Simulation summary

With HSE06 hybrid DFT, we obtain for triclinic BiF7Sb (P1) a ΔH_f of -2.39 eV/atom.

With r2SCAN meta-GGA, we obtain for monoclinic CeO6OsSr2 (P2_1/c) a ΔH_f of -2.70 eV/atom.

With r2SCAN meta-GGA, we obtain for cubic O7SnV2 (Pa-3) a ΔH_f of -2.30 eV/atom.

With r²SCAN+U, we obtain for V3(PO4)2 (P21/c) a ΔH_f of -2.44 eV/atom.

With HSE06 hybrid DFT, we obtain for triclinic Bi8In3IrO28SbTa3 (P1) a ΔH_f of -1.67 eV/atom.

Calculations on trigonal AgMnO6Te (P-31c) with r2SCAN meta-GGA yield a ΔH_f of -1.15 eV/atom.

Calculations on rhombohedral CoPt3 (R-3m) with r2SCAN meta-GGA yield a ΔH_f of -0.08 eV/atom.

With r2SCAN meta-GGA, we obtain for hexagonal Al3IrZr2 (P6_3/mmc) a ΔH_f of -0.84 eV/atom.

Calculations on LuHf2(CN2)N3 (C2/m) with r2SCAN meta-GGA yield a ΔH_f of -1.34 eV/atom.

With r2SCAN meta-GGA, we obtain for LiPt3 (Cmmm) a ΔH_f of -0.47 eV/atom.

With r2SCAN meta-GGA, we obtain for tetragonal AgAs2ClIr2 (I4/mmm) a ΔH_f of -0.40 eV/atom.

Calculations on RbSbS2 (C2/c) with r²SCAN+rVV10 yield a ΔH_f of -0.86 eV/atom.

Calculations on hexagonal N8TaW6 (P6_3/mmc) with r2SCAN meta-GGA yield a ΔH_f of -0.50 eV/atom.

Calculations on orthorhombic IrPt2Sb3Sc2Zr (Imm2) with HSE06 hybrid DFT yield a ΔH_f of -1.31 eV/atom.

Calculations on In(OH)2F (P21) with HSE06+D3 yield a ΔH_f of -1.56 eV/atom.

With r²SCAN+rVV10, we obtain for Ba2PtH4 (Pmmn) a ΔH_f of -0.65 eV/atom.

Calculations on LaYbYHfSe6 (R3) with r2SCAN meta-GGA yield a ΔH_f of -1.98 eV/atom.

Calculations on CsPrTeBr2 (Pnma) with r²SCAN+rVV10 yield a ΔH_f of -1.99 eV/atom.

Calculations on (As4S6)(S8)3 (P1) with r²SCAN+D4 yield a ΔH_f of -0.02 eV/atom.

With r²SCAN+U+rVV10, we obtain for triclinic Co5Na2O10 (P-1) a ΔH_f of -1.23 eV/atom.

Calculations on trigonal Al3GaTe4 (P3m1) with r²SCAN+rVV10 yield a ΔH_f of -0.44 eV/atom.

With HSE06+D3, we obtain for orthorhombic As2CsGaLiNa (Pbcm) a ΔH_f of -0.68 eV/atom.

Calculations on Sr3Ag9S8 (R3m) with r2SCAN meta-GGA yield a ΔH_f of -0.79 eV/atom.

With r2SCAN meta-GGA, we obtain for tetragonal Li6MgTe4 (P-4m2) a ΔH_f of -1.16 eV/atom.